1. γ-Zn11Rh2: r²SCAN mean Bader basin volume (Rh) 17.5 Å³, mean Bader basin volume (Zn) 13.3 Å³
2. tetragonal calcium zinc gallium silicide (Ca2Zn3Ga4Si) (space group P-4m2): r²SCAN plasma frequency 4.90 eV, rms Fermi velocity 9.30 ×10⁵ m/s, resistivity times mean free path 20.5 ×10⁻¹⁶ Ω m², lowest plasma frequency 1.54 eV, highest plasma frequency 5.90 eV, resistivity times mean free path along best axis 14.4 ×10⁻¹⁶ Ω m²
3. rhombohedral lithium rhodium fluoride (LiRhF6) (space group R-3): r²SCAN bulk modulus 22 GPa
4. TaNiS3 (space group P21/m): r2SCAN+rVV10 field gradient Vzz (Ni) -4.34 ×10²¹ V/m², field gradient's asymmetry (Ni) 0.33, quadrupole coupling size (Ni) 17.0 MHz, highest NQR line (Ni) 8.65 MHz, field gradient Vzz (Ta) 16.9 ×10²¹ V/m², field gradient's asymmetry (Ta) 0.43
5. monoclinic calcium manganese fluoride (CaMnF6) (space group C2/m): HSE calculated band gap 5.58 eV
6. orthorhombic intermetallic La3Zn2In3 (space group Cmcm): r²SCAN electrons per atom (filled shells, In 5s) 1.2, band centre from the Fermi level (filled shells, In 5s) -5.64 eV, electrons per atom (filled shells, In 5p) 2.5, band centre from the Fermi level (filled shells, In 5p) -1.83 eV
7. CdInGaTe2Se2 (space group C2): r2SCAN+rVV10 hole mass (at 2° from a) 0.18 m_e, hole mass (along b) 0.81 m_e, hole mass (at 2° from the normal to the ab plane) 2.8 m_e
8. KSrBi (space group Pnma): HSE calculated band gap 1.27 eV
9. orthorhombic intermetallic CaCu5In2 (space group Immm): r²SCAN calculated band gap 0.00 eV
10. tetragonal barium palladium zinc antimonide (BaPdZnSb2) (space group P4/nmm): r2SCAN+rVV10 interband ε2 (3 eV) 17, interband ε2 (5 eV) 8.4
11. monoclinic intermetallic Y2Sc3Pt2 (space group C2/m): r²SCAN resistivity times mean free path along worst axis 41.9 ×10⁻¹⁶ Ω m², spin polarisation of current 14 %
12. Sr2Mg6RhIr (space group Fm-3m): r²SCAN states at the Fermi level 0.46 per eV per atom
13. TbGa2 (space group P6/mmm): r²SCAN elastic constant (C11) 199 GPa, elastic constant (C12) 59.6 GPa, elastic constant (C13) 33.2 GPa, elastic constant (C33) 126 GPa, elastic constant (C44) 60.8 GPa
14. Li4TbHo3Te8 (space group R-3m): r2SCAN+rVV10 mean electron effective mass 0.40 m_e
15. tetragonal intermetallic Rh2AgGa2 (space group P4/mbm): r²SCAN field gradient Vzz (Rh) -7.70 ×10²¹ V/m², field gradient's asymmetry (Rh) 0.11, field gradient Vzz (Ag) 2.20 ×10²¹ V/m², field gradient's asymmetry (Ag) 0.00, field gradient Vzz (Ga) -4.13 ×10²¹ V/m², field gradient's asymmetry (Ga) 0.58
16. orthorhombic intermetallic SrZn2 (space group Imma): r²SCAN field gradient Vzz (Sr) 2.27 ×10²¹ V/m², field gradient's asymmetry (Sr) 0.29, quadrupole coupling size (Sr) 16.7 MHz, highest NQR line (Sr) 2.77 MHz, field gradient Vzz (Zn) 1.87 ×10²¹ V/m², field gradient's asymmetry (Zn) 0.70